amorphous InGaZnO4 of low density (5.53 g/cm³), O atom (bonded to 2 In and 1 Zn; 2.87 Å from the defect) at an O vacancy holding one H (charge +1; as H on metal; the missing O was bonded to 2 In and 1 Ga; nearest metals In at 2.0 Å, In at 2.2 Å, Ga at 2.9 Å, Ga at 3.1 Å and Zn at 3.2 Å) / LAK on r2SCAN geometries (remark: such values missed their lab check; a learned potential made the glass) / oxygen-17 quadrupolar coupling C_Q 5.33 MHz